Q: What does DFT (PBEsol) give for Ti3GeO8 (Pmmm)?
A: The orientationally averaged electronic relative permittivity ε$_{r}$,∞ is 6.943 and the n$_{∞}$ (orientational average) is 2.635.